First-principles data

HSE06@PBE gives WMoO6 [Pmm2] (-1.2% isotropic strain within the (001) plane) a theoretical Eg of 1.84 eV. GGA-PBEsol predicts that half-Heusler GdPtSb (remark: doubtful: the gap is so narrow that the bands may be crossed or inverted) has a theoretical Eg of 0.10 eV. rev-vdW-DF2 predicts that VSnPtSe6 [P3m1] (+1% uniaxial strain parallel to [11-20]) has a theoretical Eg of 0.00 eV. HSE06@PBE predicts that TaNbO5 [Pmn21] (+1.5% isotropic strain within the (001) plane) has a theoretical Eg of 4.10 eV. HSE06@PBE predicts that MgZnO2 [Cm] (6 GPa) has a theoretical Eg of 3.87 eV. In experiments on Mg0.5Zn0.5O (alloy), the band gap is 4.5 eV (film). PBE+D3(BJ) predicts that In2GaAl2N5 [R3m] (-2.4% isotropic strain within the (0001) plane) has a theoretical Eg of 0.77 eV. HSE03 gives In4SeS3 [Pm] (+2.4% shear deformation between [001] and [010]) (remark: doubtful: the k-points may have missed a band edge, or a crossing of bands) a theoretical Eg of 1.37 eV. HSE06@PBE gives In2AlN3 [Cmc21] (+3% biaxial strain in the (001) plane) a theoretical Eg of 1.33 eV.